With mBEEF, we obtain for Sr3Na3P2Sb in P-62m, hexagonal an energy of formation of -0.93 eV/atom. With PET-OMat-S (machine-learned potential), we obtain for Ag2LaSi2 in I4/mmm, tetragonal an energy of formation of -0.48 eV/atom. With r²SCAN, we obtain for Na2Rb2STe in P4mm, tetragonal an energy of formation of -1.23 eV/atom. Calculations on Bi2CuO4 in P4/ncc with SevenNet-0 (machine-learned potential) (remark: not the ground state) yield an energy of formation of -1.09 eV/atom. Calculations on Sc4P3Se in Pm-3m, cubic with PET-OMAD-S (machine-learned potential) yield an energy of formation of -1.63 eV/atom. Calculations on CdSr5O6 in C2/m, monoclinic with GGA-PBEsol yield an energy of formation of -2.51 eV/atom. With GGA-PBEsol, we obtain for TaCu3S2Te2 in Cmm2, orthorhombic an energy of formation of -0.42 eV/atom. Calculations on Ga4NP2Bi in R3m with rMS-RPBEl yield an energy of formation of 0.01 eV/atom. With GGA-PBEsol, we obtain for PtCo2Mn9 in P-3m1, trigonal an energy of formation of -0.03 eV/atom. Calculations on Zn4S2SeTe in P-4m2, tetragonal with PET-MAD-S 1.6 (machine-learned potential) yield an energy of formation of -0.84 eV/atom. Calculations on SbSO3F in P21/m, monoclinic with r²SCAN yield an energy of formation of -1.48 eV/atom. With HSE06, we obtain for Li2Hf in P6/mmm, hexagonal (remark: doubtful: it includes the strain energy of another functional's geometry) an energy of formation of 0.42 eV/atom. With PET-MAD-S 1.6+D3(BJ) (machine-learned potential), we obtain for Ba2HFBr2 in P-4m2 an energy of formation of -2.71 eV/atom. Calculations on NiVZrSi3 in Amm2, orthorhombic with WC (remark: doubtful: it includes the strain energy of another functional's geometry) yield an energy of formation of -0.53 eV/atom. With SOGGA, we obtain for SnInO2 in R-3m, rhombohedral an energy of formation of -1.32 eV/atom. Calculations on AgRuZrMg in P4mm, tetragonal with rSCAN yield an energy of formation of -0.29 eV/atom. Calculations on Ag8TiSc in P4/m, tetragonal with GGA-PBEsol yield an energy of formation of -0.13 eV/atom. Calculations on Au10MoCr in C2/m, monoclinic with GGA-PBEsol (remark: doubtful) yield an energy of formation of 0.14 eV/atom. With PET-MAD-S 1.6 (machine-learned potential), we obtain for HgAg4 in Immm, orthorhombic an energy of formation of 0.02 eV/atom. With GGA-PBEsol, we obtain for AlIn4Sb5 in R3m, rhombohedral an energy of formation of -0.07 eV/atom. Calculations on GaAgSTe in I212121, orthorhombic with rev-vdW-DF2 yield an energy of formation of -0.42 eV/atom. Calculations on GaAl3PBi3 in Cm, monoclinic with rMS-RPBEl yield an energy of formation of -0.03 eV/atom. Calculations on Mg3K2GeP4 in C222, orthorhombic with PBEsol+D3(BJ) yield an energy of formation of -0.51 eV/atom. Calculations on TaCsAs2 in I-42d, tetragonal with r²SCAN yield an energy of formation of -0.40 eV/atom.